compound & symmetry & method & incompressibility [GPa] \\
\hline
BaSrBiF & P4/nmm & PET-MAD-S 1.6 (machine-learned potential) & 29 \\
LiCa2AsO & #123 & PBEsol & 68 \\
Sr4GeTeI2 & #10 & PET-OMAD-S (machine-learned potential) & 22 \\
Y2ScMg & P4mm & PBEsol & 44 \\
Li2AgBiI6 & R3 & PBEsol & 17 \\
Sr2GeSiN4 & #82 & PBEsol & 127 \\
BaCdCu2O4 & #65 & MACE-MPA-0 (machine-learned potential) & 64 \\
InGdPtGe2 & I-4m2 & SevenNet-l3i5 (machine-learned potential) & 88 \\
ordered AlP0.8As0.2 & #44 & PBEsol & 84 \\
In3GaNSb3 & R3m & PET-MAD-S 1.6 (machine-learned potential) & 51 \\
RbCdP & #129 & optPBE-vdW & 28 \\
Cs2HgPbCl6 & #225 & PET-MAD-S 1.6 (machine-learned potential) & 28 \\
Mg2WO5 & #63 & PBEsol & 127 \\
CaPd2AsP3 & #44 & PBEsol & 99 \\
Sn2Si7C & R3m & MACE-MPA-0 (machine-learned potential) & 71 \\
ZrTiPd & #123 & PBEsol & 143 \\
Ba2Mg2As2O & #194 & PET-OMat-S (machine-learned potential) & 47 \\
Ga7NP3Sb3 & R3m & PET-OMat-S (machine-learned potential) & 57 \\
Ba2Ag2AsBi & P-6m2 & PBEsol & 45 \\
AgAu5Cd2 & #139 & PET-MAD-S 1.6 (machine-learned potential) & 105 \\
Mg2ZrTiN4 & #10 & PBEsol & 198 \\
BaRhIrAl2 & I-4m2 & SG4 & 78 \\
W5Ag & #65 & HSE06 & 282 \\
Ti2N & Cmcm & MACE-MPA-0 (machine-learned potential) & 177 \\